AlInN2 (#166) was studied in PBEsol (remark: doubtful), where its conduction-band effective mass equals 0.19 m_0.
NaLiNb2O6 (#146) was studied in rev-vdW-DF2 (remark: doubtful: the k-points may have missed a band edge, or a crossing of bands), where its conduction-band effective mass equals 1.30 m_0.